With PBEsol on HSE06 geometries, we obtain for the complex formed by an oxygen vacancy and hafnium incorporated on the lanthanum sublattice in hexagonal La2O3 in #164 (charge -2, spin 3/2, on the O site with 4 La at a mean 2.39 Å, about C3v symmetry, nucleus: La with 7 O at 2.39 to 2.79 Å, 3.87 Å from the atom with the most spin, mean of 3 alike) (remark: hardly checked against measurements for such a metal; the ground state is unsure; the orbital term is left out, and may be large; the isotropic part lacks core polarization) an isotropic ¹³⁹La hyperfine coupling a of 3.28 MHz and an axial ¹³⁹La hyperfine coupling b (A∥ = a + 2b) of 0.82 MHz.

With PBEsol on HSE06 geometries, we obtain for the complex formed by an oxygen vacancy and lanthanum incorporated on the zirconium sublattice in ZrSiO4 in #141 (charge -2, spin 1/2, about Cs symmetry, nucleus: La with 7 O at 2.33 to 2.60 Å, part of the defect, 3.49 Å from the atom with the most spin) (remark: hardly checked against measurements for such a metal; the isotropic part lacks core polarization) an isotropic ¹³⁹La hyperfine coupling a of -11.6 MHz and an axial ¹³⁹La hyperfine coupling b (A∥ = a + 2b) of -8.24 MHz.